DFT results

r2SCAN+rVV10 run on initially bare amorphous InGaZnO4, after adsorbing 7.7 HCl per nm², 1.16 nm² cell (remark: a rebuilt layer, which a real surface needn't reach; from a provisional projection; one patch of a glass that a learned potential made) finished: mean ICOHP of the intact back bonds to Ga, In, Zn before the modification (surface O bonded to 1 H of the added atoms) = -5.91 eV, mean ICOHP of the intact back bonds to Ga, In, Zn after the modification (surface O bonded to 1 H of the added atoms) = -4.94 eV